We ran LDA on substitutional bismuth on the tellurium site (Bi_Te) in HfS2SnTe2 [Imma] (1 in 8) and found that its average DOS within approximately ±0.4 eV of the Fermi level is 0.240 states/eV per atom. When NZr3 [R-3c] is calculated with HISS, the average DOS within approximately ±0.4 eV of the Fermi level is 0.540 states/eV per atom. We ran OFR2 on substitutional tantalum on the vanadium site (Ta_V) in AlCV2 MAX phase (1 in 16) and found that its average DOS within approximately ±0.4 eV of the Fermi level is 0.542 states/eV per atom. When GeMn6N2Zn [P4/mmm] is calculated with r2SCAN+rVV10, the average DOS within approximately ±0.4 eV of the Fermi level is 0.524 states/eV per atom, the spin polarization near the Fermi level is -52.43 % and the largest local magnetic moment (spin contribution) is 3.268 μ_B. When Co3Sc2Si [P63/mmc] is calculated with LDA, the average DOS within approximately ±0.4 eV of the Fermi level is 0.942 states/eV per atom. When substitutional indium on the zinc site (In_Zn) in Ga2Mg5Zn [P63/mmc] (1 in 6) is calculated with r²SCAN (remark: doubtful), the average DOS within approximately ±0.4 eV of the Fermi level is 0.249 states/eV per atom. We ran PBEsol on BaCaIr2N2 [P-4m2] and found that its average DOS within approximately ±0.4 eV of the Fermi level is 0.386 states/eV per atom. We ran r²SCAN on BiCaFe2O6 [R3] and found that its average DOS within approximately ±0.4 eV of the Fermi level is 0.196 states/eV per atom and its largest local magnetic moment (spin contribution) is 3.738 μ_B.